{"formula": "tetragonal Sr2Mg2SiGe", "sg": "P4mm", "xc": "MACE-MPA-0 (machine-learned potential)", "ΔH_f [eV atom⁻¹]": -0.48}
{"formula": "monoclinic Sr2CaPd3Si6", "sg": "C2/m", "xc": "SevenNet-0 (machine-learned potential)", "lowest q = 0 optical phonon frequency ν_opt (minus sign if imaginary) [cm^-1]": 39.09}
{"formula": "orthorhombic Co2TaAl3", "sg": "Cmmm", "xc": "PET-OMat-S (machine-learned potential)", "remark": "without LO-TO splitting", "highest-frequency Γ mode without LO–TO splitting [cm^-1]": 385}
{"formula": "cubic CsRbNaAlH6", "sg": "F-43m", "xc": "PBEsol", "ΔH_f [eV atom⁻¹]": -0.28}
{"formula": "monoclinic Au2HgSiSSe3", "sg": "Cm", "xc": "r²SCAN", "remark": "without LO-TO splitting", "highest-frequency Γ mode without LO–TO splitting [cm^-1]": 489}
{"formula": "hexagonal ScZr5", "sg": "P-62m", "xc": "TM", "cell volume per atom [Å^3/atom]": 23.2}
{"formula": "monoclinic Mn2Fe", "sg": "C2/c", "xc": "MEAM (force field)", "remark": "without LO-TO splitting", "highest-frequency Γ mode without LO–TO splitting [cm^-1]": 236}
{"formula": "Li2MgZnBi2", "sg": "P-4m2", "xc": "PBEsol", "ΔH_f [eV atom⁻¹]": -0.30}